compound  method  remark  intramolecular Si–H bond length of the adsorbed species [Å]  Si-Si bond length of the adsorbed species [Å]
Si2H6 on Si-terminated CoSi2(111)  rev-vdW-DF2  an adsorbed state has a lower form, perhaps behind a barrier  1.50  2.35